Simulation summary

Compound, Symmetry, System, Functional, Remark, Result
m-HfO2, -, Lu_Hf-N_O, HSE06, the host may rearrange around Lu_Hf–N_O(+2); the host may rearrange around N_O(+3), "E_bind (Lu_Hf′ + N_O^••• ⇌ (Lu_Hf–N_O)^••, energy cost of separating the pair) 1.03 eV"
InGaZnO4, P2/m, "Mg on Zn's site next to Zn on Ga's site, an ordered alloy", HSE06, -, "E_bind (Mg_Zn^× + Zn_Ga^× ⇌ (Mg_Zn–Zn_Ga)^×, energy cost of separating the pair) 0.04 eV; E_bind (Mg_Zn^× + Zn_Ga′ ⇌ (Mg_Zn–Zn_Ga)′, energy cost of separating the pair) 0.04 eV"
3C-SiC, #216, B_Si-V_Si, HSE06, B_Si–v_Si(0) can rearrange into a lower defect; B_Si–v_Si can rearrange into a lower defect; v_Si(+1) can rearrange into a lower defect; v_Si can rearrange into a lower defect, "E_bind (Fermi energy at the valence band edge, energy cost of separating the pair) 0.85 eV"
m-ZrO2, -, Mg_Zr-Mg_Zr, r2SCAN, -, "E_bind (Mg_Zr′′ + Mg_Zr^× ⇌ (Mg_Zr–Mg_Zr)′′, energy cost of separating the pair) 0.57 eV; E_bind (Mg_Zr′′ + Mg_Zr′′ ⇌ (Mg_Zr–Mg_Zr)′′′′, energy cost of separating the pair) -0.60 eV"
GaN, -, Sn_Ga-H_i, HSE06, -, "E_bind (Fermi energy at the valence band edge, energy cost of separating the pair) -0.49 eV; E_bind (Fermi energy at mid-gap, energy cost of separating the pair) -0.49 eV; E_bind (Fermi energy at the conduction band edge, energy cost of separating the pair) 0.98 eV; E_bind (neutral defects, energy cost of separating the pair) 1.71 eV"
beta-Si3N4, P63/m, B on Si's site next to Si on N's site, HSE06, B_Si–Si_N can rearrange into a lower defect, "E_bind (Fermi energy at the valence band edge, energy cost of separating the pair) 3.90 eV"
α-Al2O3, R-3c, Hf on Al's site next to Si on Al's site, HSE06, -, "E_bind (Fermi energy at the valence band edge, energy cost of separating the pair) -0.36 eV; E_bind (Fermi energy at mid-gap, energy cost of separating the pair) -0.36 eV; E_bind (neutral defects, energy cost of separating the pair) 3.14 eV"
C-type Sc2O3, -, Mg_Sc-Mg_Sc, HSE06, the host may rearrange around Mg_Sc–Mg_Sc(+2); the host may rearrange around Mg_Sc(+1), "E_bind (Mg_Sc^• + Mg_Sc^• ⇌ (Mg_Sc–Mg_Sc)^••, energy cost of separating the pair) 0.89 eV"